First-principles data

Crystal & Symmetry & Case & Functional & Remark & Surface energy [J/m2] \\
\hline
Cu$_2$Ag$_2$TeO$_6$ & C2/m & (010) facet, 4.4 Å thick film & DFT-r2SCAN & not the ground state & 0.90 \\
WNb$_2$TaC$_4$ & R3m & (11$\bar{2}$0) facet, 4.7 Å thick film & DFT-r2SCAN & - & 3.18 \\
MgHfNi2Bi2 & I-42d & (110) surface, 8.7 Å film & rev-vdW-DF2 & doubtful: it includes the strain energy of another functional's geometry & 1.26 \\
In$_6$PSb$_5$ & C2/m & (110) facet, 7.9 Å thick film & DFT-PBEsol & - & 0.31 \\
TiGe & Cmcm & (001) facet, 16.5 Å thick film & MACE-MPA-0 (machine-learned potential) & - & 1.58 \\
ZrScP$_2$ & P4/mmm & (110) facet, 10.5 Å thick film & DFT-HSE06 & doubtful: it includes the strain energy of another functional's geometry & 0.78 \\
PbFrSb & C2/m & (110) facet, 8.6 Å thick film & optB86b-vdW & doubtful: it includes the strain energy of another functional's geometry & 0.37 \\
GaHgSbTe & R3m & (11$\bar{2}$0) facet, 4.4 Å thick film & PET-OMAD-S (machine-learned potential) & - & 0.27 \\
SnZrO$_4$ & I$\bar{4}$m2 & (100) facet, 4.0 Å thick film & PET-MAD-S 1.6+D3(BJ) (machine-learned potential) & - & 1.12 \\
La$_2$NTe & P4/nmm & (100) facet, 9.4 Å thick film & DFT-r2SCAN & - & 0.67 \\
PdK$_2$S$_2$ & Cmc2$_1$ & (010) facet, 11.5 Å thick film & PET-MAD-S 1.6 (machine-learned potential) & - & 0.62 \\
ErRbO$_2$ & R$\bar{3}$m & (11$\bar{2}$0) facet, 3.4 Å thick film & DFT-r2SCAN & doubtful: the cell isn't fully relaxed & 0.81 \\
InAg$_2$Zr & Fm$\bar{3}$m & (110) facet, 4.7 Å thick film & DFT (LDA) & doubtful: it includes the strain energy of another functional's geometry & 1.34 \\
TaTi & P4/nmm & (100) facet, 11.4 Å thick film & DFT (LDA) & doubtful: it includes the strain energy of another functional's geometry & 2.28 \\
Zn$_2$HgSe$_3$ & Cc & (010) facet, 6.2 Å thick film & PET-OMat-S (machine-learned potential) & - & 0.24 \\
NiIr$_2$O$_6$ & P4$_2$/mnm & (001) facet, 13.9 Å thick film & BEEF-vdW & doubtful: it includes the strain energy of another functional's geometry & 2.22 \\
Ta4W & I4/m & (100) surface, 3.6 Å film & DFT-PBEsol & - & 3.12 \\
RuIr & P-3m1 & (10-10) surface, 7.0 Å film & DFT-PBEsol & - & 3.10 \\
SrRuGe3 & I4mm & (100) surface, 13.3 Å film & DFT-PBEsol & - & 1.03 \\
NiSr$_2$O$_3$Cl & P4/nmm & (100) facet, 7.6 Å thick film & MACE-MPA-0 (machine-learned potential) & - & 0.67 \\
SrNbO3 & I4/mcm & (100) surface, 8.5 Å film & MACE-MPA-0 (machine-learned potential) & - & 1.01 \\
InGa3Al2N6 & P31m & (10-10) surface, 4.8 Å film & PET-MAD-S 1.6 (machine-learned potential) & - & 2.17 \\
YSbS$_3$ & P2$_1$/m & (010) facet, 10.1 Å thick film & PET-OMAD-S (machine-learned potential) & - & 0.50 \\
CrIr & P4/mmm & (101) surface, 8.6 Å film & DFT-HSE06 & doubtful: it includes the strain energy of another functional's geometry & 2.70 \\
Mg4GaSn & P4/mmm & (101) surface, 3.8 Å film & r²SCAN+D3(BJ)-ATM & - & 0.71 \\
CuPdMg$_3$ & Cmcm & (100) facet, 8.9 Å thick film & rev-vdW-DF2 & doubtful: it includes the strain energy of another functional's geometry & 1.07 \\
InAgY$_4$ & P4/mmm & (110) facet, 5.0 Å thick film & DFT-PBEsol & - & 1.02 \\
ordered Ba$_{0.5}$Sr$_{0.5}$Te & R3m & (11$\bar{2}$0) facet, 11.7 Å thick film & PBEsol+D3(BJ) & doubtful: it includes the strain energy of another functional's geometry & 0.79 \\
RbPdF6 & R-3m & (11-20) surface, 7.7 Å film & DFT-r2SCAN & - & 0.12 \\
Hf$_2$CSi & P6$_3$/mmc & (11$\bar{2}$0) facet, 8.1 Å thick film & DFT (LDA) & doubtful: it includes the strain energy of another functional's geometry & 2.51 \\
Ni$_3$CaSb$_2$ & C2/m & (100) facet, 21.3 Å thick film & DFT-HSE06 & doubtful: it includes the strain energy of another functional's geometry & 0.99 \\
ScZrIn & P63/mmc & (10-10) surface, 13.0 Å film & DFT-r2SCAN & - & 1.46 \\